Simulation summary

HSE06 on r²SCAN+rVV10 geometries run on MgO/CaO superlattice (rock salt, (110) orientation), alternating layers 3 and 1 cation planes thick, mechanically free (remark: not checked against measurements) finished: energy relative to 0.75 rock-salt MgO + 0.25 rock-salt CaO = 202.7 meV per formula unit